DFT results

compound  space group  case  functional  remark  highest phonon wavenumber at q = 0 (without LO–TO splitting) [cm^-1]
monoclinic CaAl2C2  P2/m  -  WC  without LO-TO splitting  873
ZrSiC2  R3m  -  DFT-PBEsol  without LO-TO splitting  763
monoclinic ScAlO3  C2/m  -  MACE-MPA-0+D3(BJ) (machine-learned potential)  without LO-TO splitting  749
orthorhombic ordered Si0.5Sn0.5  Pmma  biaxially strained by -3.6% in the (100) plane  GFN1-xTB (tight binding)  without LO-TO splitting  474